Computed values

We ran DFT-PBEsol on Hg₇ZnSe₃Te₅ [R3m] (+1.5% (0001) biaxial strain) and found that its total energy per atom referenced to zero strain is 3.367 meV/atom and its mean in-plane normal stress in the tension-positive convention is 1.143 GPa. We ran DFT-PBE on an ultrathin sheet of CuMgO₂ and found that its mean density of states in a window of roughly ±0.2 eV centred on E_F is 0.423 states/eV per atom. When WMo [R3̄m] is calculated with LAK, the mean density of states in a window of roughly ±0.2 eV centred on E_F is 0.646 states/eV per atom and the Fermi-surface average of v_F is 7.285 10⁵ m/s. When La₃CoAl₂O₉ [P4/mmm] is calculated with MACE-MPA-0 (machine-learned potential), the bulk modulus B_0 is 173 GPa. When BaCdAsF [P4/nmm] is calculated with DFT-PBEsol (remark: doubtful), the total (electronic + ionic) dielectric constant is 19.3. We ran DFT-PBEsol on hexagonal zinc monoselenide and found that its D_calc is 5.337 g/cm³, its mean NN distance is 2.442 angstrom, its a is 3.982 angstrom, its unit cell dimension c is 6.542 angstrom and its mean bond length between the Se site and its 4 nearest neighbours is 2.443 angstrom. As measured, it has a density of 5.26 g/cm³ (wurtzite, 300 K) and a = 3.98, c = 6.53 Å (wurtzite). When Sn₃SiO₈ [P3m1] is calculated with MACE-MPA-0 (machine-learned potential), the average volume per atom is 26.1 Å^3/atom. When Sn₃Ge₅ [P3m1] is calculated with DFT-PBEsol, the average volume per atom is 27.1 Å^3/atom.